Simulation summary

WO2Cl2 (space group No. 26)
functional: r²SCAN+rVV10
remark: without LO-TO splitting
highest-frequency Γ mode without LO–TO splitting: 1002 cm-1